Simulation summary

Y$_2$Si$_2$O$_7$ [P2$_1$/m]
functional: revPBE
mean electron effective mass: 0.49 m_e

GaTaAs2Br2 [Pm], at 0.5 GPa
functional: PBE+D3(BJ)
longest distance from Ta to its first shell of neighbours: 2.942 Å
change in volume: -1.473 %